Computed values

r2SCAN run on orthorhombic Gd2TiO5 finished: frequency of the softest optical mode at the Brillouin-zone center = 72 1/cm